First-principles data

| Crystal | Space group | Case | Method | Boron-11 quadrupole coupling constant (QCC) [MHz] | ∫(ρ↑ − ρ↓) dV over the atom's Voronoi cell [electrons] |
|---|---|---|---|---|---|
| cubic BN | F-43m, #216 | Cr_B, charge -2, spin 5/2, about Td symmetry, nucleus: B with 4 N at 1.55 to 1.57 Å, 4.41 Å from the atom with the most spin, mean of 12 alike | r2SCAN on HSE06 geometries | -0.23 | 0.007 |